First-principles data

formula & space group & method & result \\
\hline
LiAgF4 & I4/mcm & DFT (r2SCAN) & ion-clamped dielectric constant 3.12; wavenumber of the softest optical phonon -28 cm-1; wavenumber of the highest vibrational mode at the Brillouin zone center with TO–LO splitting 609 cm-1 \\
tetragonal ordered BiOI$_{0.5}$Cl$_{0.5}$ & P4mm, No. 99 & r²SCAN+D4, averaged at 300 K & direction-averaged hole mass 0.77 m_0 \\
hexagonal Ca$_{3}$SnO (calcium tin oxide) & P6$_{3}$/mmc, No. 194 & DFT (r2SCAN) & high-frequency dielectric constant ε$_{∞}$ (r2SCAN) 10.90 \\
hexagonal intermetallic Th$_{3}$RhAl$_{5}$ & P$\bar{6}$2m, No. 189 & DFT (r2SCAN) & 300 K resistivity of 8-nm-wide square nanowires calculated with the r²SCAN functional 46.8 micro-ohm cm \\
cubic Ba$_{3}$GeO & Pm$\bar{3}$m, No. 221 & DFT (r2SCAN) & mean atomic volume 31.1 Å^3/atom \\
SmNi2Sb2 & P4/nmm, no. 129 & r²SCAN, with a core hole & average Ni 2p3/2 binding energy (core-hole method) 852.47 eV; span of 2p3/2 XPS binding energies over all nickel sites 0.47 eV \\
orthorhombic HfVAl$_{5}$Si (hafnium vanadium aluminum silicide) & Pmm2, No. 25 & DFT (PBE) & mass per unit volume 5.23 g/cm^3; E$_{hull}$ (compound itself excluded from the hull) 49 meV/atom; atomization energy per atom 4.50 eV/atom; density of states at the Fermi level 0.30 per eV per atom \\
hexagonal MnPdGe (manganese palladium germanide) & P$\bar{6}$2m, No. 189 & DFT (r2SCAN) & ΔH$_{f}$ -0.40 eV/atom \\
hexagonal CsScO$_{2}$ (cesium scandium oxide) & P6$_{3}$/mmc, No. 194 & hybrid DFT (HSE06) & magnetic moment 0.00 μ_B/atom \\
tetragonal BaTa$_{2}$O$_{6}$ (barium metatantalate) & P4/mmm, No. 123 & G0W0 from r²SCAN (with r²SCAN's spin-orbit coupling added) & calculated min. direct gap (G0W0, incl. SOC) 4.23 eV; lowest direct bandgap relative to the fundamental bandgap (one-shot GW with spin-orbit interaction) 0.35 eV \\
tetragonal Li$_{2}$RhH$_{2}$ (lithium rhodium hydride) & I4/mmm, No. 139 & DFT (r2SCAN) & mass per unit volume 4.39 g/cm^3; E$_{hull}$ (compound itself excluded from the hull) 31 meV/atom; density of states at the Fermi level 0.22 per eV per atom \\
tetragonal CuZrSiAs & P4/nmm, No. 129 & DFT (r2SCAN) & lowest principal value of ρ$_{e}$-ph at 300 K from the r2SCAN functional 13.66 micro-ohm cm; ratio of the largest to the smallest principal resistivity calculated with r2SCAN 3.27; ρ$_{ph}$(77 K) from Ziman's formula with r2SCAN 1.61 micro-ohm cm; r2SCAN phonon-limited TCR at 300 K 0.40 % per K; electron transport lifetime τ$_{tr}$ at 300 K (Drude model, r2SCAN) 24.8 fs; ħω_p (r²SCAN) 3.33 eV \\